DFT results

compound	space group	case	theory	remark	result
cobaltous hydroxide (Co(OH)2)	C2/m	(100) surface, top layer OH, then Co, from the bulk band edges	r²SCAN+U+rVV10	-	conduction band minimum below the vacuum level 0.9 eV
NaBa3TaO6	R-3c	F on O's site	r²SCAN with HSE06 band edges	further charges may be stable	number of singly occupied orbitals in the +1 charge state 0.00; number of singly occupied orbitals in the 0 charge state 1